Computed values

When an O-O dimer formed by self-trapped holes (peroxide, defect charge +2) in an amorphous oxide with cation ratio In:Ga:Zn = 4:1:1 (on atoms within a few Å of an O site at the top of the valence band, originally bonded to Zn at 2.01 Å, Zn at 2.02 Å, In at 2.13 Å, In at 2.27 Å) is calculated with HSE06 (relaxed in HSE06) (remark: a learned potential made the glass; not checked against measurements, and a related check on crystals missed; one site in one model), the effective correlation energy U is -1.02 eV.
When O interstitial in 1:3:2 (In:Ga:Zn) amorphous In-Ga-Zn oxide (at a site where it rests at charge 0 as a peroxide ion, with O bonded to Ga at 1.87 Å, Zn at 2.13 Å, In at 2.46 Å, and O bonded to In at 2.18 Å, In at 2.26 Å) is calculated with HSE06 (remark: a learned potential made the glass; not checked against measurements, and a related check on crystals missed; a single hole may be bound too weakly; one site in one model), the effective correlation energy U is -0.72 eV.
When the nitrogen-on-oxygen substitutional defect in InGaZnO₄ (amorphous) (oxygen position formerly bound to one zinc (1.97 Å) and three indium atoms (2.06, 2.20, 2.21 Å)) is calculated with HSE06 (remark: a learned potential made the glass; not checked against measurements, and a related check on crystals missed; a single hole may be bound too weakly; one site in one model), the effective correlation energy U is 0.56 eV.
We ran HSE06 on an O vacancy near the interface of SiO₂ on both polar faces of 4H-SiC (3.4 Å deep in amorphous SiO₂ measured from interface 1, SiO₂ on the (0001) Si face of 4H-SiC, site bonded to 2 Si atoms) (remark: one site in one model; this method missed its lab check) and found that its effective correlation energy U (charge +1) is -0.56 eV.
We ran HISS on self-trapped holes (a peroxide at charge +2) in amorphous In-Ga-Zn oxide (In:Ga:Zn = 3:1:1) (on atoms within a few Å of an O site at the top of the valence band, originally bonded to Zn at 1.87 Å, Ga at 1.92 Å, In at 2.03 Å) (remark: a learned potential made the glass; not checked against measurements, and a related check on crystals missed; a single hole may be bound too weakly; one site in one model) and found that its effective correlation energy U is -0.26 eV.
We ran HSE06 on self-trapped holes (a peroxide at charge +2) in amorphous In-Zn oxide (In:Zn = 1:5) (on atoms within a few Å of an O site at the top of the valence band, originally bonded to Zn at 1.93 Å, Zn at 1.94 Å, Zn at 1.97 Å, Zn at 2.49 Å) (remark: a learned potential made the glass; not checked against measurements, and a related check on crystals missed; a single hole may be bound too weakly; one site in one model) and found that its effective correlation energy U is -0.89 eV.
We ran r2SCAN on an interface-adjacent H interstitial in the Al₂O₃/Al₀.₂₅Ga₀.₇₅N(0001) heterostructure (5.0 Å into the Al0.25Ga0.75N from interface 2, the N face, (000-1), of Al0.25Ga0.75N against Al2O3, bonded to 1 Ga + 1 N at charge +1, bonded to 1 Al + 2 Ga at charge -1) (remark: one site in one model; the same calculation in HSE06 missed its lab check) and found that its effective correlation energy U (charge 0) is -1.53 eV.
When N on O's site in amorphous In-Ga-Zn oxide (In:Ga:Zn = 2:1:3) (at an O site originally bonded to Zn at 1.98 Å, Zn at 2.02 Å, In at 2.07 Å, In at 2.23 Å) is calculated with HSE06 (relaxed in HSE06) (remark: a learned potential made the glass; not checked against measurements, and a related check on crystals missed; one site in one model), the effective correlation energy U is 0.04 eV.